First-principles data

Formula; Space group; Theory; E_form [eV per atom]
SrHOBr; P63mc; RPA@r²SCAN; -2.2
rocksalt-derived Mg2NbN3; C2/m; r²SCAN; -1.2